Calculated properties

tetragonal YPt5Al2 intermetallic in I4/mmm was studied in r2SCAN meta-GGA, where its formation energy equals -1.15 eV atom⁻¹.

tetragonal CdInAlTe4 (cadmium indium aluminum telluride) in I-4 was studied in HSE06+D3, where its formation energy equals -0.47 eV atom⁻¹.